Simulation summary

## In2Au3As5 [R3m], on the lattice of In2Au3Sb5
r2SCAN results
frequency of the lowest Γ-point optical mode (negative values denote imaginary frequencies): 15.19 cm⁻¹

## Mg3CdZn4S8 [P3m1]
PET-OMAD-S (machine-learned potential) results
frequency of the lowest Γ-point optical mode (negative values denote imaginary frequencies): 26.78 cm⁻¹
mean phonon thermal conductivity κph at a temperature of 300 K: 8.659 W m-1 K-1
300 K lattice thermal conductivity (LTC) transverse to the c axis: 10.65 W m-1 K-1
κL,c(300 K): 4.668 W m-1 K-1
average lattice thermal conductivity of the isotopically pure crystal at room temperature: 9.025 W m-1 K-1

## beta-cristobalite SiO2 [I-42d], +3.6% shear deformation between [110] and [001]
PBEsol results
frequency of the lowest Γ-point optical mode (negative values denote imaginary frequencies): 115.0 cm⁻¹
mean phonon thermal conductivity κph at a temperature of 300 K: 8.279 W m-1 K-1
300 K lattice thermal conductivity (LTC) transverse to the c axis: 8.415 W m-1 K-1
average lattice thermal conductivity of the isotopically pure crystal at room temperature: 8.291 W m-1 K-1
experiment: unstrained SiO2 (amorphous, fused quartz glass): thermal conductivity 1.4 W/(m K); unstrained SiO2 (quartz, P3121): thermal conductivity 7.24 W/(m K) (single crystal, in the basal plane, 273 K)

## VNi8 [I4/mmm]
r2SCAN results
frequency of the lowest Γ-point optical mode (negative values denote imaginary frequencies): 180.4 cm⁻¹

## trigonal RbZnScBr6 [P312]
r2SCAN results
frequency of the lowest Γ-point optical mode (negative values denote imaginary frequencies): 43.19 cm⁻¹
relative permittivity εr (electronic contribution, averaged over directions): 3.129
long-wavelength refractive index n∞ averaged over polarisation directions: 1.769
extraordinary minus ordinary refractive index: -0.184

## tetragonal YNbO4 [I4_1/amd], at the lattice parameters of YVO4
r²SCAN+D3(BJ)-ATM results
frequency of the lowest Γ-point optical mode (negative values denote imaginary frequencies): -98.25 cm⁻¹
relative permittivity εr (electronic contribution, averaged over directions): 3.894
long-wavelength refractive index n∞ averaged over polarisation directions: 1.973
extraordinary minus ordinary refractive index: 0.133

## tetragonal In4NPAs2 [P-4m2]
r2SCAN results
frequency of the lowest Γ-point optical mode (negative values denote imaginary frequencies): 46.60 cm⁻¹

## Sr2CaAg [P4mm]
PBEsol results
frequency of the lowest Γ-point optical mode (negative values denote imaginary frequencies): 53.84 cm⁻¹
phonon-induced electrical resistivity parallel to the basal plane at room temperature: 22.65 micro-ohm cm
phonon-induced electrical resistivity in the c direction at room temperature: 19.10 micro-ohm cm
λep: 0.200
electron mean free path (EMFP) at room temperature: 11.39 nm